{"formula": "BiAl2Se4", "sg": "P4/nnc, No. 126", "xc": "r2SCAN+rVV10", "Pugh's ratio B/G": 1.23, "longitudinal wave speed cL [km/s]": 3.27, "transverse sound velocity [km/s]": 2.04, "average elastic wave velocity vm [km/s]": 2.25, "Debye temp. [K]": 223, "lower limit of lattice thermal conductivity [W m-1 K-1]": 0.45}
{"formula": "Ge2TeS2", "sg": "Cc, No. 9", "xc": "r2SCAN+rVV10", "Pugh's ratio B/G": 1.58, "longitudinal wave speed cL [km/s]": 1.98, "transverse sound velocity [km/s]": 1.16, "average elastic wave velocity vm [km/s]": 1.29, "Debye temp. [K]": 120, "lower limit of lattice thermal conductivity [W m-1 K-1]": 0.24}
{"formula": "Y6Zn2S3", "sg": "C2/m", "xc": "r²SCAN", "remark": "metallic, and in good metals electrons carry most of the heat", "Pugh's ratio B/G": 1.82, "longitudinal wave speed cL [km/s]": 4.95, "transverse sound velocity [km/s]": 2.79, "average elastic wave velocity vm [km/s]": 3.10, "Debye temp. [K]": 319, "lower limit of lattice thermal conductivity [W m-1 K-1]": 0.70}
{"formula": "Ca3BiP", "sg": "Pnma, No. 62", "xc": "r2SCAN+rVV10", "Pugh's ratio B/G": 1.84, "longitudinal wave speed cL [km/s]": 4.29, "transverse sound velocity [km/s]": 2.41, "average elastic wave velocity vm [km/s]": 2.68, "Debye temp. [K]": 254, "lower limit of lattice thermal conductivity [W m-1 K-1]": 0.51}
{"formula": "VRuIrZn", "sg": "F-43m, No. 216", "xc": "r²SCAN", "remark": "metallic, and in good metals electrons carry most of the heat", "Pugh's ratio B/G": 2.14, "longitudinal wave speed cL [km/s]": 5.81, "transverse sound velocity [km/s]": 3.12, "average elastic wave velocity vm [km/s]": 3.48, "Debye temp. [K]": 437, "lower limit of lattice thermal conductivity [W m-1 K-1]": 1.2}
{"formula": "iron(II) thiocyanate", "sg": "C2/m, No. 12", "xc": "r2SCAN+rVV10", "Pugh's ratio B/G": 1.99, "longitudinal wave speed cL [km/s]": 4.21, "transverse sound velocity [km/s]": 2.31, "average elastic wave velocity vm [km/s]": 2.58, "Debye temp. [K]": 302, "lower limit of lattice thermal conductivity [W m-1 K-1]": 0.76}
{"formula": "Rh2InAl", "sg": "P4/mmm", "xc": "r²SCAN", "remark": "metallic, and in good metals electrons carry most of the heat", "Pugh's ratio B/G": 2.27, "longitudinal wave speed cL [km/s]": 5.56, "transverse sound velocity [km/s]": 2.93, "average elastic wave velocity vm [km/s]": 3.27, "Debye temp. [K]": 396, "lower limit of lattice thermal conductivity [W m-1 K-1]": 1.1}
{"formula": "Y3Au2Ge4", "sg": "C2/m, No. 12", "xc": "r²SCAN", "remark": "metallic, and in good metals electrons carry most of the heat", "Pugh's ratio B/G": 2.00, "longitudinal wave speed cL [km/s]": 4.35, "transverse sound velocity [km/s]": 2.38, "average elastic wave velocity vm [km/s]": 2.66, "Debye temp. [K]": 285, "lower limit of lattice thermal conductivity [W m-1 K-1]": 0.66}
{"formula": "Rb3MgH5", "sg": "I4/mcm, No. 140", "xc": "r²SCAN", "Pugh's ratio B/G": 1.38, "longitudinal wave speed cL [km/s]": 3.34, "transverse sound velocity [km/s]": 2.03, "average elastic wave velocity vm [km/s]": 2.24, "Debye temp. [K]": 241, "lower limit of lattice thermal conductivity [W m-1 K-1]": 0.54}
{"formula": "La3Pd12Al", "sg": "P4/mmm, No. 123", "xc": "r²SCAN", "remark": "metallic, and in good metals electrons carry most of the heat", "Pugh's ratio B/G": 2.93, "longitudinal wave speed cL [km/s]": 4.27, "transverse sound velocity [km/s]": 2.07, "average elastic wave velocity vm [km/s]": 2.33, "Debye temp. [K]": 266, "lower limit of lattice thermal conductivity [W m-1 K-1]": 0.69}
{"formula": "AsSeS", "sg": "C2/m, No. 12", "xc": "r2SCAN+rVV10", "Pugh's ratio B/G": 1.96, "longitudinal wave speed cL [km/s]": 3.32, "transverse sound velocity [km/s]": 1.83, "average elastic wave velocity vm [km/s]": 2.04, "Debye temp. [K]": 214, "lower limit of lattice thermal conductivity [W m-1 K-1]": 0.48}
{"formula": "Zr2TiSn", "sg": "P4/mmm, No. 123", "xc": "r²SCAN", "remark": "metallic, and in good metals electrons carry most of the heat", "Pugh's ratio B/G": 2.54, "longitudinal wave speed cL [km/s]": 4.72, "transverse sound velocity [km/s]": 2.40, "average elastic wave velocity vm [km/s]": 2.69, "Debye temp. [K]": 289, "lower limit of lattice thermal conductivity [W m-1 K-1]": 0.69}
{"formula": "RbCrCl3", "sg": "C2/c, No. 15", "xc": "r2SCAN+U+rVV10", "Pugh's ratio B/G": 2.43, "longitudinal wave speed cL [km/s]": 3.15, "transverse sound velocity [km/s]": 1.62, "average elastic wave velocity vm [km/s]": 1.82, "Debye temp. [K]": 183, "lower limit of lattice thermal conductivity [W m-1 K-1]": 0.41}
{"formula": "KNdGeS4", "sg": "P21, No. 4", "xc": "r2SCAN+rVV10", "Pugh's ratio B/G": 1.68, "longitudinal wave speed cL [km/s]": 3.69, "transverse sound velocity [km/s]": 2.13, "average elastic wave velocity vm [km/s]": 2.36, "Debye temp. [K]": 238, "lower limit of lattice thermal conductivity [W m-1 K-1]": 0.51}
{"formula": "C7H4N2F2", "sg": "P-1, No. 2", "xc": "r2SCAN+rVV10", "Pugh's ratio B/G": 2.67, "longitudinal wave speed cL [km/s]": 3.57, "transverse sound velocity [km/s]": 1.78, "average elastic wave velocity vm [km/s]": 2.00, "Debye temp. [K]": 273, "lower limit of lattice thermal conductivity [W m-1 K-1]": 0.83}
{"formula": "PdPt2Sb2", "sg": "R-3m, No. 166", "xc": "r²SCAN", "remark": "metallic, and in good metals electrons carry most of the heat", "Pugh's ratio B/G": 4.04, "longitudinal wave speed cL [km/s]": 3.82, "transverse sound velocity [km/s]": 1.65, "average elastic wave velocity vm [km/s]": 1.86, "Debye temp. [K]": 205, "lower limit of lattice thermal conductivity [W m-1 K-1]": 0.54}
{"formula": "Sc4RuCu3", "sg": "P4/mmm, No. 123", "xc": "r²SCAN", "remark": "metallic, and in good metals electrons carry most of the heat", "Pugh's ratio B/G": 2.25, "longitudinal wave speed cL [km/s]": 5.38, "transverse sound velocity [km/s]": 2.84, "average elastic wave velocity vm [km/s]": 3.18, "Debye temp. [K]": 369, "lower limit of lattice thermal conductivity [W m-1 K-1]": 0.94}
{"formula": "BiF4", "sg": "I41/amd, No. 141", "xc": "r²SCAN", "remark": "metallic, and in good metals electrons carry most of the heat", "Pugh's ratio B/G": 2.43, "longitudinal wave speed cL [km/s]": 3.56, "transverse sound velocity [km/s]": 1.84, "average elastic wave velocity vm [km/s]": 2.06, "Debye temp. [K]": 252, "lower limit of lattice thermal conductivity [W m-1 K-1]": 0.68}
{"formula": "Sr2ZnSi2", "sg": "C2/m, No. 12", "xc": "r²SCAN", "remark": "metallic, and in good metals electrons carry most of the heat", "Pugh's ratio B/G": 1.32, "longitudinal wave speed cL [km/s]": 4.98, "transverse sound velocity [km/s]": 3.05, "average elastic wave velocity vm [km/s]": 3.37, "Debye temp. [K]": 341, "lower limit of lattice thermal conductivity [W m-1 K-1]": 0.71}
{"formula": "SrY2PdO6", "sg": "P21/c, No. 14", "xc": "r²SCAN", "Pugh's ratio B/G": 2.01, "longitudinal wave speed cL [km/s]": 5.85, "transverse sound velocity [km/s]": 3.20, "average elastic wave velocity vm [km/s]": 3.57, "Debye temp. [K]": 445, "lower limit of lattice thermal conductivity [W m-1 K-1]": 1.2}
{"formula": "Cr3Rh5", "sg": "Amm2, No. 38", "xc": "r²SCAN", "remark": "metallic, and in good metals electrons carry most of the heat", "Pugh's ratio B/G": 1.88, "longitudinal wave speed cL [km/s]": 5.88, "transverse sound velocity [km/s]": 3.28, "average elastic wave velocity vm [km/s]": 3.65, "Debye temp. [K]": 456, "lower limit of lattice thermal conductivity [W m-1 K-1]": 1.2}
{"formula": "Sc2Rh4Pd2B", "sg": "I4/mmm, No. 139", "xc": "r²SCAN", "remark": "metallic, and in good metals electrons carry most of the heat", "Pugh's ratio B/G": 2.43, "longitudinal wave speed cL [km/s]": 5.66, "transverse sound velocity [km/s]": 2.92, "average elastic wave velocity vm [km/s]": 3.27, "Debye temp. [K]": 400, "lower limit of lattice thermal conductivity [W m-1 K-1]": 1.1}
{"formula": "Hf3Zr3ZnBi2", "sg": "P-62m, No. 189", "xc": "r²SCAN", "remark": "metallic, and in good metals electrons carry most of the heat", "Pugh's ratio B/G": 1.80, "longitudinal wave speed cL [km/s]": 4.26, "transverse sound velocity [km/s]": 2.41, "average elastic wave velocity vm [km/s]": 2.68, "Debye temp. [K]": 283, "lower limit of lattice thermal conductivity [W m-1 K-1]": 0.64}
{"formula": "LaFeC2", "sg": "P41, No. 76", "xc": "r²SCAN", "remark": "metallic, and in good metals electrons carry most of the heat", "Pugh's ratio B/G": 1.65, "longitudinal wave speed cL [km/s]": 6.16, "transverse sound velocity [km/s]": 3.57, "average elastic wave velocity vm [km/s]": 3.96, "Debye temp. [K]": 490, "lower limit of lattice thermal conductivity [W m-1 K-1]": 1.3}
{"formula": "VNi6Pd", "sg": "P4/mmm, No. 123", "xc": "r²SCAN", "remark": "metallic, and in good metals electrons carry most of the heat", "Pugh's ratio B/G": 2.56, "longitudinal wave speed cL [km/s]": 5.92, "transverse sound velocity [km/s]": 3.00, "average elastic wave velocity vm [km/s]": 3.36, "Debye temp. [K]": 446, "lower limit of lattice thermal conductivity [W m-1 K-1]": 1.3}
{"formula": "YPt2Si2", "sg": "P4/nmm", "xc": "r²SCAN", "remark": "metallic, and in good metals electrons carry most of the heat", "Pugh's ratio B/G": 4.17, "longitudinal wave speed cL [km/s]": 4.61, "transverse sound velocity [km/s]": 1.97, "average elastic wave velocity vm [km/s]": 2.22, "Debye temp. [K]": 257, "lower limit of lattice thermal conductivity [W m-1 K-1]": 0.71}
{"formula": "VFe2Rh", "sg": "P4/mmm, No. 123", "xc": "r²SCAN", "remark": "metallic, and in good metals electrons carry most of the heat", "Pugh's ratio B/G": 3.33, "longitudinal wave speed cL [km/s]": 5.42, "transverse sound velocity [km/s]": 2.51, "average elastic wave velocity vm [km/s]": 2.83, "Debye temp. [K]": 360, "lower limit of lattice thermal conductivity [W m-1 K-1]": 1.1}
{"formula": "La4Zn3Sb8", "sg": "I-42m, No. 121", "xc": "r2SCAN+rVV10", "remark": "metallic, and in good metals electrons carry most of the heat", "Pugh's ratio B/G": 1.71, "longitudinal wave speed cL [km/s]": 3.94, "transverse sound velocity [km/s]": 2.26, "average elastic wave velocity vm [km/s]": 2.51, "Debye temp. [K]": 248, "lower limit of lattice thermal conductivity [W m-1 K-1]": 0.52}
{"formula": "IrVSe4", "sg": "Cm", "xc": "r2SCAN+rVV10", "Pugh's ratio B/G": 1.94, "longitudinal wave speed cL [km/s]": 3.17, "transverse sound velocity [km/s]": 1.75, "average elastic wave velocity vm [km/s]": 1.95, "Debye temp. [K]": 212, "lower limit of lattice thermal conductivity [W m-1 K-1]": 0.49}
{"formula": "MoTeS", "sg": "R3m, No. 160", "xc": "r2SCAN+rVV10", "Pugh's ratio B/G": 1.40, "longitudinal wave speed cL [km/s]": 3.88, "transverse sound velocity [km/s]": 2.35, "average elastic wave velocity vm [km/s]": 2.59, "Debye temp. [K]": 279, "lower limit of lattice thermal conductivity [W m-1 K-1]": 0.62}
{"formula": "Mn4Co2GeSi", "sg": "P-4m2, No. 115", "xc": "r²SCAN", "remark": "metallic, and in good metals electrons carry most of the heat", "Pugh's ratio B/G": 1.67, "longitudinal wave speed cL [km/s]": 5.69, "transverse sound velocity [km/s]": 3.28, "average elastic wave velocity vm [km/s]": 3.64, "Debye temp. [K]": 474, "lower limit of lattice thermal conductivity [W m-1 K-1]": 1.3}
{"formula": "EuAu2Si2", "sg": "I4/mmm, No. 139", "xc": "r²SCAN", "remark": "metallic, and in good metals electrons carry most of the heat", "Pugh's ratio B/G": 2.17, "longitudinal wave speed cL [km/s]": 4.01, "transverse sound velocity [km/s]": 2.14, "average elastic wave velocity vm [km/s]": 2.39, "Debye temp. [K]": 266, "lower limit of lattice thermal conductivity [W m-1 K-1]": 0.64}